formula	case	theory	remark	¹⁷O quadrupolar coupling constant C_Q [MHz]	quadrupolar asymmetry parameter η_Q
a-InGaZnO (In:Ga:Zn = 4:2:3)	O atom (bonded to 2 In, 1 Ga and 1 Zn; 3.90 Å from the defect) at an O vacancy holding one H (charge -1; as H on metal; the missing O was bonded to 2 In and 1 Ga; nearest metals In at 1.9 Å, In at 2.1 Å, Ga at 2.9 Å, In at 3.1 Å and Ga at 3.2 Å)	DFT-r2SCAN	such values missed their lab check; a learned potential made the glass; it may ionize in a larger cell; metals trap two of the electrons, and in HSE06 such forms are almost never as stable as charge +1; includes a lasting rearrangement of the glass	2.39	0.29